Simulation summary

[r2SCAN+rVV10] NaGa2I3 (#139): m_e* (∥ ab) = 0.26 m_e, electron effective mass along the c axis = 1.0 m_e
[r2SCAN+rVV10] SnS (Fddd): electron effective mass along the c axis = 0.19 m_e, electron effective mass along a = 0.51 m_e, electron effective mass along the b axis = 0.69 m_e [lab value: SnS (Pnma): electron mass = 0.45 m_e (density-of-states, approximate); SnS (orthorhombic, Pnma): electron mass = 0.45 m_e (density-of-states)]
[r2SCAN+rVV10] C6H6ClNO2 (#11): effective mass of electrons at an angle of 16° to [10−1] = 1.3 m_e, electron effective mass along the b axis = 2.0 m_e, effective mass of electrons at an angle of 18° to [101] = 6.3 m_e
[r2SCAN+rVV10] C16H17NO4SZn (#4): m_e* at 2° from a = 6.4 m_e
[r2SCAN] NaAu2F7 (C2/c): electron effective mass along the b axis = 5.9 m_e, effective mass of electrons at an angle of 17° to the normal of the (100) plane = 6.1 m_e, effective electron mass at 17° to the c direction = 9.2 m_e
[r2SCAN] Rb2CeCuF8 (#2): electron effective mass along a = 6.5 m_e
[r2SCAN+rVV10] CsYSe4 (#125): m_e* (∥ ab) = 0.36 m_e, electron effective mass along the c axis = 2.7 m_e
[r2SCAN+U+rVV10] VO(SeO3)·H2O (#2): effective electron mass at 2° to the c direction = 1.5 m_e, effective mass of electrons at an angle of 12° to the normal of the (100) plane = 29 m_e
[r2SCAN] TlBiP2S7 (#14): effective electron mass at 4° to the ab-plane normal = 1.0 m_e, electron effective mass along the b axis = 2.0 m_e, m_e* at 4° from a = 4.2 m_e
[r2SCAN+rVV10] C15H18O5 (#4): electron effective mass along the b axis = 12 m_e, effective mass of electrons at an angle of 2° to [101] = 16 m_e
[r2SCAN] NaLi2CeSb2 (#164): m_e* (∥ ab) = 0.74 m_e, electron effective mass along the c axis = 1.2 m_e
[r2SCAN+rVV10] RbPuTe4 (P4/nbm): m_e* (∥ ab) = 3.8 m_e
[r2SCAN+U] Mg2CrO4 (#15): electron effective mass along a = 2.2 m_e, electron effective mass along the b axis = 2.4 m_e, effective mass of electrons along the ab-plane normal = 5.2 m_e
[r2SCAN] potassium Kurrol's salt (KPO3): m_e* at 8° from a = 0.59 m_e, effective mass of electrons in the plane perpendicular to that direction = 0.54 m_e
[r2SCAN+U] inverse spinel nickel aluminate (#74): electron effective mass along a = 1.8 m_e, electron effective mass along the b axis = 1.9 m_e, electron effective mass along the c axis = 24 m_e
[r2SCAN] Ba2GeS3F2 (#62): electron effective mass along a = 1.0 m_e, electron effective mass along the c axis = 2.5 m_e, electron effective mass along the b axis = 16 m_e